With MACE-MPA-0 (machine-learned potential), we obtain for the (11-20) surface of Ga2NAs (P3m1) (7.2 Å film) a surface energy σ of 0.2 J/m2.
With DFT-PBE, we obtain for a (100)-oriented tetragonal TaNbN surface (P4/nmm, #129) (4.7 Å thick film) a surface energy σ of 2.4 J/m2.
With PET-OMat-S (machine-learned potential), we obtain for a (001)-oriented tetragonal Zr2N surface (P4_2/mnm, #136) (6.5 Å thick film) a surface energy σ of 2.0 J/m2.
Calculations on a (100)-oriented orthorhombic GeSiO4 surface (Cmmm, #65) (6.1 Å thick film) with MACE-MPA-0 (machine-learned potential) yield a surface energy σ of 0.9 J/m2.
Calculations on the (100) surface of VReSi4 (C2/m) (3.9 Å film) with DFT-PBEsol (remark: doubtful: it includes the strain energy of another functional's geometry) yield a surface energy σ of 2.5 J/m2.
Calculations on a (111)-oriented cubic Al3Ag surface (Pm-3m, #221) (9.4 Å thick film) with WC (remark: doubtful: it includes the strain energy of another functional's geometry) yield a surface energy σ of 0.7 J/m2.
With DFT-r2SCAN, we obtain for the (001) surface of YTaO4 (P21) (10.8 Å film) (remark: doubtful: it includes the strain energy of another functional's geometry) a surface energy σ of 1.9 J/m2.
Calculations on the (001) surface of rock-salt TiN (Fm-3m) (6.4 Å film) with PET-OMat-S (machine-learned potential) yield a surface energy σ of 1.1 J/m2.
With revTPSS, we obtain for the (11-20) surface of MgSnN2 (P3m1) (8.6 Å film) (remark: doubtful: it includes the strain energy of another functional's geometry) a surface energy σ of 1.4 J/m2.
Calculations on the (11-20) surface of SrCd2PSb (P3m1) (6.8 Å film) with DFT-PBEsol yield a surface energy σ of 0.6 J/m2.
With DFT-PBE, we obtain for a (11-20)-oriented trigonal ZnSiP2 surface (P3m1, #156) (9.5 Å thick film) a surface energy σ of 0.4 J/m2.
With DFT-r2SCAN, we obtain for a (11-20)-oriented rhombohedral KLuS2 surface (R-3m, #166) (6.0 Å thick film) a surface energy σ of 0.9 J/m2.
Calculations on a (100)-oriented monoclinic TaWSi4 surface (C2/m, #12) (16.0 Å thick film) with DFT-PBE yield a surface energy σ of 2.2 J/m2.
With DFT-PBEsol, we obtain for a (100)-oriented monoclinic In2O3 surface (C2/m, #12) (11.6 Å thick film) a surface energy σ of 0.9 J/m2.
Calculations on a (110)-oriented tetragonal NbRu2Al surface (P4/mmm, #123) (8.7 Å thick film) with DFT-PBE (remark: doubtful: it includes the strain energy of another functional's geometry) yield a surface energy σ of 2.1 J/m2.
Calculations on a (11-20)-oriented rhombohedral ScAlO3 surface (R3c, #161) (10.2 Å thick film) with DFT-PBEsol (remark: doubtful: it includes the strain energy of another functional's geometry) yield a surface energy σ of 1.8 J/m2.
With PET-OMat-S (machine-learned potential), we obtain for a (100)-oriented monoclinic MgCo3O4 surface (C2/m, #12) (14.3 Å thick film) (remark: not the ground state) a surface energy σ of 1.7 J/m2.
With DFT-PBEsol, we obtain for a (11-20)-oriented rhombohedral Pb2TeS surface (R-3m, #166) (6.5 Å thick film) a surface energy σ of 0.5 J/m2.
Calculations on a (001)-oriented orthorhombic PtSi surface (Pnma, #62) (8.9 Å thick film) with DFT-PBEsol yield a surface energy σ of 1.7 J/m2.
With DFT-PBE, we obtain for a (100)-oriented rutile TiO2 surface (P4_2/mnm, #136) (11.6 Å thick film) a surface energy σ of 0.6 J/m2. As measured, TiO2 (rutile, P42/mnm) has a mean surface energy of 2.2 J/m² (surface enthalpy).
Calculations on a (0001)-oriented rhombohedral Zr3N2 surface (R-3c, #167) (7.9 Å thick film) with PET-MAD-S 1.6 (machine-learned potential) yield a surface energy σ of 2.6 J/m2.
With SevenNet-l3i5 (machine-learned potential), we obtain for a (100)-oriented orthorhombic TiMo surface (Cmmm, #65) (4.8 Å thick film) a surface energy σ of 2.3 J/m2.
With DFT-PBE, we obtain for a (11-20)-oriented CuPt-ordered InGaSb2 surface (9.1 Å thick film) a surface energy σ of 0.4 J/m2.
With DFT-PBEsol, we obtain for a (010)-oriented orthorhombic Y3Ru surface (Pnma, #62) (13.6 Å thick film) a surface energy σ of 1.1 J/m2.